Simulation summary

Q: What does r2SCAN give for the Lu_{Hf}–Mg_{Hf} pair in monoclinic HfO2 (space group P21/c) (remark: the host may rearrange around Lu_Hf–Mg_Hf(-1))?
A: The metastable (-1/-2) defect level above the top of the valence band is 0.88 eV.

Task: estimate the r2SCAN result for the V_{Hf}–V_{O} pair in HfZrO4 (space group Pc) (ordered alloy) (remark: v_Hf–v_O(-6) may not be converged).
Answer: metastable (-5/-6) defect level above the top of the valence band 4.65 eV

Q: What does HSE06 give for F_{O} in α-Al2O3?
A: The metastable (+1/0) defect level above the top of the valence band is 8.04 eV, the metastable (+1/0) defect level below the bottom of the conduction band is 0.06 eV, the metastable (0/-1) defect level above the top of the valence band is 7.00 eV and the metastable (0/-1) defect level below the bottom of the conduction band is 1.11 eV.

Task: estimate the HSE06 result for the C_{O}–F_{O} pair in monoclinic ZrO2 (space group P21/c) (remark: C_O–F_O(+7) may not be converged).
Answer: metastable (+7/+6) defect level above the top of the valence band 2.95 eV and metastable (+7/+6) defect level below the bottom of the conduction band 2.26 eV